Calculated properties

Crystal & Symmetry & Theory & Remark & Mixing energy relative to PdAl and PdMg in the Pm$\bar{3}$m structure [meV atom⁻¹] \\
\hline
cubic Pd-Mg-Al compound Pd$_{4}$MgAl$_{3}$ & No. 229 & AM05 & doubtful: it includes the strain energy of another functional's geometry & -19.41 \\